First-principles data

With rVV10, we obtain for a two-dimensional crystal of Li₂HOCl (P4mm, #99) (1 layer thick) (remark: doubtful) a VBM depth below vacuum of 8.58 eV.

Calculations on the Cs₂AuH₅ (100) surface (I4mm, #107) (9.3 Å thick layer) with PBEsol yield a VBM depth below vacuum of 3.11 eV.

Calculations on a Br dopant on a F site (site 1 of 2) in In₂ZrF₆ (C2/m, #12) (sublattice concentration 1/18) with HSE06 yield a calculated largest eigenvalue gap in the neighborhood of the Fermi level of 3.782 eV and a calculated energy gap between occupied and unoccupied states of 3.782 eV.

With PBEsol, we obtain for the (100) surface of ZrTiGeSi3 (C2) (8.7 Å film) a vacuum work function of 4.10 eV.

Calculations on the (010) surface of Zr5TiZn6 (Cmmm) (6.9 Å film) with r2SCAN yield a mean distance to the closest neighbouring atom of 2.792 Å, a film thickness t from the outermost nuclear positions of 4.776 Å and a shortest interatomic contact of 2.760 Å.

With r2SCAN, we obtain for Sc₂InC (R-3m, #166) a cell length a of 3.350 Å and a lattice constant c of 22.96 Å.

Calculations on a neutral Nb-on-Zr antisite (site 1 of 3) in Zr3NbAl2C2 (P3m1) (32-atom cell, from the pure elements) with mBEEF (remark: doubtful: it includes the strain energy of another functional's geometry) yield a formation enthalpy of 0.53 eV.

Calculations on a Cu dopant on a Pt site in La₆Ir₂PtNi (R3, #146) (sublattice concentration 1/4) with r2SCAN+SOC yield a D(E) averaged from about 0.4 eV below to about 0.4 eV above EF of 0.772 states/eV per atom.

Calculations on Ti₄TaMo₃C₆ (P1, #1) with HISS+SOC yield a D(E) averaged from about 0.4 eV below to about 0.4 eV above EF of 0.299 states/eV per atom.

Calculations on the Fe₂Co₂Al₇ (100) surface (C2/m, #12) (8.9 Å thick layer) with r2SCAN yield a vacuum work function of 4.02 eV.

With r2SCAN, we obtain for a Ni dopant on a Mn site (next to 2 Ir and 10 Mn) in Mn₅Ir (P-62m, #189) (sublattice concentration 1/30) a cell length a of 4.379 Å, a lattice constant c of 3.997 Å, a mean dopant–neighbour distance over the 12 closest atoms of 2.507 Å and a relative change in volume per atom of -0.018 %.

Calculations on the Cd₅S₂Te₃ (100) surface (Imm2, #44) (8.8 Å thick layer) with Stillinger-Weber (force field) yield a surface formation energy of 0.66 J/m^2.

Calculations on a Se dopant on a P site (next to 2 Al and 2 In) in In₄Al₂N₃P₃ (Cm, #8) (sublattice concentration 1/9) with PBEsol yield a D(E) averaged from about 0.4 eV below to about 0.4 eV above EF of 0.088 states/eV per atom.

Calculations on ScAuAg (I4mm, #107) with PET-OMat-S (machine-learned potential) yield a bulk modulus of 101 GPa.

Calculations on TaAl₆ (I4/mmm, #139) with MACE-MPA-0 (machine-learned potential) yield a heat of formation of -0.05 eV atom⁻¹.

Calculations on a Cl dopant on an O site in Ra₂ScPtO₆ (Fm-3m, #225) (sublattice concentration 1/24) with optB86b-vdW (remark: doubtful: it includes the strain energy of another functional's geometry) yield a ΔE_sub of 1.53 eV.

With r2SCAN, we obtain for Rh3BSn (P4/mbm) a D(E) averaged from about 0.2 eV below to about 0.2 eV above EF of 0.298 states/eV per atom.

With PBEsol, we obtain for a neutral Ga vacancy (site 3 of 4) in YCu₄Ga₈ (C2/m, #12) (simulation box of 26 atoms) a D(E) averaged from about 0.4 eV below to about 0.4 eV above EF of 0.298 states/eV per atom.

Calculations on a neutral C vacancy in ZrTiCSe (P6₃mc, #186) (32-atom supercell, elemental reference states) with PET-MAD-S 1.6 (machine-learned potential) yield a formation enthalpy of 2.82 eV.

With LDA, we obtain for the PdTeI (001) surface (P4₂/mmc, #131) (8.4 Å thick layer) (remark: doubtful: it includes the strain energy of another functional's geometry) a surface formation energy of 0.37 J/m^2.

Calculations on the SrIrCoB₂ (100) surface (I-4m2, #119) (3.7 Å thick layer) with PBEsol yield a surface formation energy of 2.02 J/m^2.

Calculations on a Sb dopant on a Sn site (site 1 of 2) in HfZrSn₂Se₈ (P3m1, #156) (sublattice concentration 1/6) with HSE06+D3(BJ) yield a ΔE_sub of 1.04 eV.

With HSE12, we obtain for a Sc dopant on a Ti site in TiNbGe (P4/nmm, #129) (sublattice concentration 1/8) a D(E) averaged from about 0.4 eV below to about 0.4 eV above EF of 0.464 states/eV per atom.

With v2-sregTM, we obtain for the (11-20) surface of LaAu2ZnAl2 (P-3m1) (8.8 Å film) (remark: doubtful) a D(E) averaged from about 0.2 eV below to about 0.2 eV above EF of 0.590 states/eV per atom.

Calculations on La₂RuIr₃ (P6₃/mmc, #194) with PET-OMat-S (machine-learned potential) yield a G_VRH of 57.38 GPa, a VRH-averaged elastic modulus E of 153.7 GPa, an elastic modulus C11 of 260.9 GPa, an elastic modulus C12 of 114.5 GPa, an elastic modulus C13 of 111.0 GPa and an elastic modulus C33 of 240.9 GPa.

Calculations on the Ba₃SnN (11-20) surface (P6₃/mmc, #194) (7.6 Å thick layer) with r2SCAN+SOC yield a vacuum work function of 2.18 eV.

With PBEsol, we obtain for Rh₂Co₃Ru (P-1, #2) an average volume per atom of 12.0 Å³/atom.

Calculations on a two-dimensional crystal of PtTeSe₄ (P-1, #2) (2-layer-thick film) with rVV10 yield a VBM depth below vacuum of 5.22 eV.

With N12, we obtain for the neutral O interstitial in Hf₄Zr₃N₇ (C2/m, #12) (42-atom supercell, elemental reference states) (remark: doubtful: it includes the strain energy of another functional's geometry) a formation enthalpy of -0.99 eV.

Calculations on a Co dopant on a Ni site (4-fold site) in Sr₂RhNi₃Sb₄ (C222, #21) (sublattice concentration 1/9) with r2SCAN yield a D(E) averaged from about 0.4 eV below to about 0.4 eV above EF of 0.557 states/eV per atom, a spin polarization near EF of -2.18 %, a total spin moment ms of the cell of 2.077 Bohr magnetons and a maximum spin magnetic moment on a single atom of 1.679 Bohr magnetons.

With HSE06, we obtain for Cd5S3Te2 (Imm2) an average volume per atom of 29.1 Å³/atom.

Calculations on a neutral Al interstitial in HfZr3Al2C2 (P3m1) (32-atom cell, from the pure elements) with PET-OMAD-S (machine-learned potential) yield a formation enthalpy of -0.55 eV.